Computed values

the cubic SrF2 (111)/hexagonal Co (0001) interface was studied in r²SCAN+rVV10 (remark: an idealized interface; this method failed its lab check), where its inverse interface capacitance with relaxed ions equals -0.3 m²/F and its added equivalent oxide thickness with relaxed ions equals -0.1 Å.